Simulation summary

| crystal | symmetry | theory | remark | net magnetization [μB per atom] | observed |
|---|---|---|---|---|---|
| CoPt2IrTe6 | P-31m | r2SCAN+rVV10 | - | 0.00 | - |
| Hf3TaSb4 | R3 | DFT (r2SCAN) | - | 0.00 | - |
| AcSbS3 | I4/mcm | r2SCAN+rVV10 | - | 0.00 | - |
| Mn2FePt | P4/mmm | DFT (r2SCAN) | the magnetic order is undecided | 0.50 | - |
| GaMo3O6 | R3 | DFT (r2SCAN) | - | 0.00 | - |
| MnRhPt | Pmm2 | DFT (r2SCAN) | - | 0.53 | - |
| AgTiNbO5 | P21/c | DFT (r2SCAN) | - | 0.00 | - |
| Tl2Sn2TaO5 | Pc | DFT (r2SCAN) | - | 0.00 | - |
| Li3MnAl3O7 | R3m | hybrid DFT (HSE06) | - | 0.00 | - |
| Nb5B3 | Pnma | DFT (r2SCAN) | - | 0.00 | - |
| Ca2ThTe4 | Cmmm | DFT (r2SCAN) | - | 0.00 | - |
| Ge5OSe4 | P21/c | r2SCAN+rVV10 | - | 0.00 | - |
| BiFeO3 | P4mm | r2SCAN+U | - | 0.00 | BiFeO3 (perovskite): saturation moment per atom = 0.01 μB (in a saturating field, 5 K, weak ferromagnetism of canted antiferromagnet, epitaxial film, SQUID magnetometry) |
| Mg2RuO4 | P4122 | DFT (r2SCAN) | - | 0.00 | - |
| MgNi4S5 | P63/mmc | r2SCAN+rVV10 | - | 0.00 | - |
| ScTa6Ge | Pmma | DFT (r2SCAN) | - | 0.00 | - |
| Sc3RhB2 | P63/mmc | DFT (r2SCAN) | - | 0.00 | - |
| Mn12As3NTe6 | Cm | r2SCAN+rVV10 | - | 0.00 | - |
| MgCr(CO3)2 | I4/mcm | r2SCAN+U+rVV10 | - | 0.00 | - |
| Mn8Si | P21/m | DFT (r2SCAN) | - | 0.13 | - |
| SrFe2O5 | Pbam | r2SCAN+U | - | 0.00 | - |
| HfMo3O6 | P63/mcm | DFT (r2SCAN) | - | 0.00 | - |
| GeSe2 | C2/m | r2SCAN+rVV10 | - | 0.00 | - |
| ZnV5(PO4)4 | C2/m | r2SCAN+U | - | 0.00 | - |